Computed values

With r²SCAN+rVV10, we obtain for a Ge monomer on Ru(0001) a dTS(ad–Ru), shortest, lowest-barrier hop of 2.40 Å, a zTS − z_top(clean) for the lowest-barrier hop of 1.95 Å, a net atomic charge from Bader analysis at the saddle of the easiest hop of 0.19 e and a Hirshfeld spin moment (absolute value) of the diffusing adatom at the top of the lowest hopping barrier of 0.00 μB.